Compound  Case  Method  Remark  Result
bare Cu(111)  ordered monolayer of the thiol C6H5F9S (R-SH → RS* + ½ H2, R = 1H,1H,2H,2H-perfluorohexyl), 3.64 molecules per nm², 2 per cell  r2SCAN+rVV10 on rev-vdW-DF2 geometries  this kind of calculation missed its lab check; without the metal adatoms that real thiolates bind; such changes were mostly too negative  work function difference (coated minus uncoated) 0.25 eV
bare Mo(110)  ordered monolayer of the thiol C11H22S (R-SH → RS* + ½ H2, R = undec-10-enyl), 4.09 molecules per nm², 2 per cell  optB88-vdW on rev-vdW-DF2 geometries  this kind of calculation missed its lab check; such changes were mostly too negative; noisy by about 0.05 eV  work function difference (coated minus uncoated) -1.65 eV
pristine (0001) face of the α polymorph of Al$_{2}$O$_{3}$  ordered monolayer of the sulfonic acid C18H38O3S (R-SO3H → RSO3* + H*, R = octadecyl, H* on a surface anion), packing density 5.11 molecules/nm², 1 per supercell  optB88-vdW on rev-vdW-DF2 geometries  this kind of calculation missed its lab check; such changes were mostly too negative  work function change upon coating (vacuum level shift, no band bending) -2.04 eV